First-principles data

ZrC<sub>5</sub>H<sub>5</sub>Br<sub>3</sub> (space group #2), p-type carriers
functional: HSE06 with spin–orbit coupling
thermoelectric power (TEP) at 300 K with doping of 1e+18 per cubic centimetre: 596 μV K⁻¹
thermoelectric power (TEP) at 300 K with doping of 1e+19 per cubic centimetre: 398 μV K⁻¹
thermoelectric power (TEP) at 300 K with doping of 1e+20 per cubic centimetre: 209 μV K⁻¹
thermoelectric power (TEP) at 300 K with doping of 1e+21 per cubic centimetre: 66 μV K⁻¹

beta-AgGaO<sub>2</sub>, free carriers (electrons)
functional: HSE06 with spin–orbit coupling
thermoelectric power (TEP) at 300 K with doping of 1e+18 per cubic centimetre: -331 μV K⁻¹
thermoelectric power (TEP) at 300 K with doping of 1e+19 per cubic centimetre: -151 μV K⁻¹
thermoelectric power (TEP) at 300 K with doping of 1e+20 per cubic centimetre: -41 μV K⁻¹

ordered Sn<sub>0.5</sub>Ge<sub>0.5</sub>O<sub>2</sub> (space group #109), p-type carriers
functional: HSE06 with spin–orbit coupling
thermoelectric power (TEP) at 300 K with doping of 1e+18 per cubic centimetre: 541 μV K⁻¹
thermoelectric power (TEP) at 300 K with doping of 1e+19 per cubic centimetre: 345 μV K⁻¹
thermoelectric power (TEP) at 300 K with doping of 1e+20 per cubic centimetre: 162 μV K⁻¹
thermoelectric power (TEP) at 300 K with doping of 1e+21 per cubic centimetre: 49 μV K⁻¹

Ba1 O1 S1 Zn1 (space group #63), free carriers (electrons)
functional: HSE06 with spin–orbit coupling
thermoelectric power (TEP) at 300 K with doping of 1e+18 per cubic centimetre: -402 μV K⁻¹
thermoelectric power (TEP) at 300 K with doping of 1e+19 per cubic centimetre: -212 μV K⁻¹
thermoelectric power (TEP) at 300 K with doping of 1e+20 per cubic centimetre: -70 μV K⁻¹

spinel ZnAl<sub>2</sub>S<sub>4</sub>, free carriers (electrons)
functional: HSE06 with spin–orbit coupling
thermoelectric power (TEP) at 300 K with doping of 1e+18 per cubic centimetre: -470 μV K⁻¹
thermoelectric power (TEP) at 300 K with doping of 1e+19 per cubic centimetre: -277 μV K⁻¹
thermoelectric power (TEP) at 300 K with doping of 1e+20 per cubic centimetre: -110 μV K⁻¹
thermoelectric power (TEP) at 300 K with doping of 1e+21 per cubic centimetre: -33 μV K⁻¹

In2SiTe6 (space group C2/c), holes
functional: HSE06 with spin–orbit coupling
thermoelectric power (TEP) at 300 K with doping of 1e+18 per cubic centimetre: 630 μV K⁻¹
thermoelectric power (TEP) at 300 K with doping of 1e+19 per cubic centimetre: 432 μV K⁻¹
thermoelectric power (TEP) at 300 K with doping of 1e+20 per cubic centimetre: 241 μV K⁻¹
thermoelectric power (TEP) at 300 K with doping of 1e+21 per cubic centimetre: 66 μV K⁻¹

F1 N1 Th1 (space group #166), free carriers (electrons)
functional: HSE06 with spin–orbit coupling
thermoelectric power (TEP) at 300 K with doping of 1e+18 per cubic centimetre: -626 μV K⁻¹
thermoelectric power (TEP) at 300 K with doping of 1e+19 per cubic centimetre: -428 μV K⁻¹
thermoelectric power (TEP) at 300 K with doping of 1e+20 per cubic centimetre: -230 μV K⁻¹
thermoelectric power (TEP) at 300 K with doping of 1e+21 per cubic centimetre: -56 μV K⁻¹

Bi1 O3 Y1 (space group #161), free carriers (electrons)
functional: r2SCAN with spin–orbit coupling
thermoelectric power (TEP) at 300 K with doping of 1e+18 per cubic centimetre: -574 μV K⁻¹
thermoelectric power (TEP) at 300 K with doping of 1e+19 per cubic centimetre: -377 μV K⁻¹
thermoelectric power (TEP) at 300 K with doping of 1e+20 per cubic centimetre: -189 μV K⁻¹
thermoelectric power (TEP) at 300 K with doping of 1e+21 per cubic centimetre: -56 μV K⁻¹

Mg1 O6 Pd2 Pt1 (space group #65), p-type carriers
functional: r2SCAN with spin–orbit coupling
remark: The undoped crystal's own electrons and holes change the coefficient by 10 μV/K or more up to 10²⁰ per cm³ at 300 K, up to 10²⁰ at 600 K and up to 10²¹ at 900 K, and the second set's often at heavier doping and lower temperature too. Those values hang on the gap, and on giving electrons and holes the same relaxation time. r2SCAN usually makes a gap too narrow. HSE06 gives these bands a gap of 0.32 eV
thermoelectric power (TEP) at 300 K with doping of 1e+18 per cubic centimetre: 105 μV K⁻¹
thermoelectric power (TEP) at 300 K with doping of 1e+19 per cubic centimetre: 115 μV K⁻¹
thermoelectric power (TEP) at 300 K with doping of 1e+20 per cubic centimetre: 170 μV K⁻¹
thermoelectric power (TEP) at 300 K with doping of 1e+21 per cubic centimetre: 76 μV K⁻¹

ordered Cd<sub>0.75</sub>Zn<sub>0.25</sub>S (space group #215), p-type carriers
functional: HSE06 with spin–orbit coupling
thermoelectric power (TEP) at 300 K with doping of 1e+18 per cubic centimetre: 587 μV K⁻¹
thermoelectric power (TEP) at 300 K with doping of 1e+19 per cubic centimetre: 391 μV K⁻¹
thermoelectric power (TEP) at 300 K with doping of 1e+20 per cubic centimetre: 209 μV K⁻¹
thermoelectric power (TEP) at 300 K with doping of 1e+21 per cubic centimetre: 74 μV K⁻¹

La3 O6 Sn1 (space group #148), free carriers (electrons)
functional: HSE06 with spin–orbit coupling
thermoelectric power (TEP) at 300 K with doping of 1e+18 per cubic centimetre: -702 μV K⁻¹
thermoelectric power (TEP) at 300 K with doping of 1e+19 per cubic centimetre: -503 μV K⁻¹
thermoelectric power (TEP) at 300 K with doping of 1e+20 per cubic centimetre: -304 μV K⁻¹
thermoelectric power (TEP) at 300 K with doping of 1e+21 per cubic centimetre: -97 μV K⁻¹

Al2 O6 Se1 (space group #58), p-type carriers
functional: HSE06 with spin–orbit coupling
thermoelectric power (TEP) at 300 K with doping of 1e+18 per cubic centimetre: 579 μV K⁻¹
thermoelectric power (TEP) at 300 K with doping of 1e+19 per cubic centimetre: 382 μV K⁻¹
thermoelectric power (TEP) at 300 K with doping of 1e+20 per cubic centimetre: 193 μV K⁻¹
thermoelectric power (TEP) at 300 K with doping of 1e+21 per cubic centimetre: 58 μV K⁻¹

ordered Hg<sub>0.5</sub>Cd<sub>0.5</sub>Se (space group #8), p-type carriers
functional: HSE06 with spin–orbit coupling
thermoelectric power (TEP) at 300 K with doping of 1e+18 per cubic centimetre: 485 μV K⁻¹
thermoelectric power (TEP) at 300 K with doping of 1e+19 per cubic centimetre: 291 μV K⁻¹
thermoelectric power (TEP) at 300 K with doping of 1e+20 per cubic centimetre: 122 μV K⁻¹
thermoelectric power (TEP) at 300 K with doping of 1e+21 per cubic centimetre: 43 μV K⁻¹

Au1 Ba1 N1 Sr1 (space group #63), free carriers (electrons)
functional: HSE06 with spin–orbit coupling
thermoelectric power (TEP) at 300 K with doping of 1e+18 per cubic centimetre: -75 μV K⁻¹
thermoelectric power (TEP) at 300 K with doping of 1e+19 per cubic centimetre: -247 μV K⁻¹
thermoelectric power (TEP) at 300 K with doping of 1e+20 per cubic centimetre: -107 μV K⁻¹

Ag1 Se1 Sr1 Te2 Y1 (space group #63), p-type carriers
functional: HSE06 with spin–orbit coupling
thermoelectric power (TEP) at 300 K with doping of 1e+18 per cubic centimetre: 411 μV K⁻¹
thermoelectric power (TEP) at 300 K with doping of 1e+19 per cubic centimetre: 228 μV K⁻¹
thermoelectric power (TEP) at 300 K with doping of 1e+20 per cubic centimetre: 101 μV K⁻¹
thermoelectric power (TEP) at 300 K with doping of 1e+21 per cubic centimetre: 25 μV K⁻¹

SiSe2 (space group P21/c), electrons
functional: HSE06 with spin–orbit coupling
thermoelectric power (TEP) at 300 K with doping of 1e+18 per cubic centimetre: -574 μV K⁻¹
thermoelectric power (TEP) at 300 K with doping of 1e+19 per cubic centimetre: -378 μV K⁻¹
thermoelectric power (TEP) at 300 K with doping of 1e+20 per cubic centimetre: -196 μV K⁻¹
thermoelectric power (TEP) at 300 K with doping of 1e+21 per cubic centimetre: -48 μV K⁻¹

Ca3 Ga1 N3 (space group #176), p-type carriers
functional: HSE06 with spin–orbit coupling
thermoelectric power (TEP) at 300 K with doping of 1e+18 per cubic centimetre: 672 μV K⁻¹
thermoelectric power (TEP) at 300 K with doping of 1e+19 per cubic centimetre: 474 μV K⁻¹
thermoelectric power (TEP) at 300 K with doping of 1e+20 per cubic centimetre: 276 μV K⁻¹
thermoelectric power (TEP) at 300 K with doping of 1e+21 per cubic centimetre: 91 μV K⁻¹

LiSbS2 (space group C2/c), electrons
functional: HSE06 with spin–orbit coupling
thermoelectric power (TEP) at 300 K with doping of 1e+18 per cubic centimetre: -534 μV K⁻¹
thermoelectric power (TEP) at 300 K with doping of 1e+19 per cubic centimetre: -338 μV K⁻¹
thermoelectric power (TEP) at 300 K with doping of 1e+20 per cubic centimetre: -157 μV K⁻¹
thermoelectric power (TEP) at 300 K with doping of 1e+21 per cubic centimetre: -39 μV K⁻¹

CsBrF6 (space group R-3), electrons
functional: r2SCAN with spin–orbit coupling
remark: The electrons are so heavy that they may hop rather than move in bands, which the calculation assumes
thermoelectric power (TEP) at 300 K with doping of 1e+18 per cubic centimetre: -781 μV K⁻¹
thermoelectric power (TEP) at 300 K with doping of 1e+19 per cubic centimetre: -582 μV K⁻¹
thermoelectric power (TEP) at 300 K with doping of 1e+20 per cubic centimetre: -384 μV K⁻¹
thermoelectric power (TEP) at 300 K with doping of 1e+21 per cubic centimetre: -186 μV K⁻¹

Ba1 La2 Mg1 O5 (space group #71), p-type carriers
functional: r2SCAN with spin–orbit coupling
thermoelectric power (TEP) at 300 K with doping of 1e+18 per cubic centimetre: 717 μV K⁻¹
thermoelectric power (TEP) at 300 K with doping of 1e+19 per cubic centimetre: 519 μV K⁻¹
thermoelectric power (TEP) at 300 K with doping of 1e+20 per cubic centimetre: 323 μV K⁻¹
thermoelectric power (TEP) at 300 K with doping of 1e+21 per cubic centimetre: 145 μV K⁻¹

Ba3Si6O9N4 (space group P3), electrons
functional: HSE06 with spin–orbit coupling
thermoelectric power (TEP) at 300 K with doping of 1e+18 per cubic centimetre: -386 μV K⁻¹
thermoelectric power (TEP) at 300 K with doping of 1e+19 per cubic centimetre: -198 μV K⁻¹
thermoelectric power (TEP) at 300 K with doping of 1e+20 per cubic centimetre: -62 μV K⁻¹

Cu2 Se2 Si1 Te2 Zn1 (space group #5), free carriers (electrons)
functional: r2SCAN with spin–orbit coupling
remark: The undoped crystal's own electrons and holes change the coefficient by 10 μV/K or more up to 10¹⁸ per cm³ at 900 K, and the second set's often at heavier doping and lower temperature too. Those values hang on the gap, and on giving electrons and holes the same relaxation time. r2SCAN usually makes a gap too narrow. HSE06 gives these bands a gap of 1.24 eV
thermoelectric power (TEP) at 300 K with doping of 1e+18 per cubic centimetre: -264 μV K⁻¹
thermoelectric power (TEP) at 300 K with doping of 1e+19 per cubic centimetre: -148 μV K⁻¹
thermoelectric power (TEP) at 300 K with doping of 1e+20 per cubic centimetre: -67 μV K⁻¹

K2GeAs2 (space group Ibam), electrons
functional: r2SCAN with spin–orbit coupling
remark: The undoped crystal's own electrons and holes change the coefficient by 10 μV/K or more up to 10¹⁸ per cm³ at 900 K, and the second set's often at heavier doping and lower temperature too. Those values hang on the gap, and on giving electrons and holes the same relaxation time. r2SCAN usually makes a gap too narrow. HSE06 gives these bands a gap of 1.58 eV
thermoelectric power (TEP) at 300 K with doping of 1e+18 per cubic centimetre: -593 μV K⁻¹
thermoelectric power (TEP) at 300 K with doping of 1e+19 per cubic centimetre: -396 μV K⁻¹
thermoelectric power (TEP) at 300 K with doping of 1e+20 per cubic centimetre: -210 μV K⁻¹
thermoelectric power (TEP) at 300 K with doping of 1e+21 per cubic centimetre: -76 μV K⁻¹

Al2 Ba1 Se4 (space group #66), p-type carriers
functional: HSE06 with spin–orbit coupling
thermoelectric power (TEP) at 300 K with doping of 1e+18 per cubic centimetre: 540 μV K⁻¹
thermoelectric power (TEP) at 300 K with doping of 1e+19 per cubic centimetre: 347 μV K⁻¹
thermoelectric power (TEP) at 300 K with doping of 1e+20 per cubic centimetre: 182 μV K⁻¹
thermoelectric power (TEP) at 300 K with doping of 1e+21 per cubic centimetre: 61 μV K⁻¹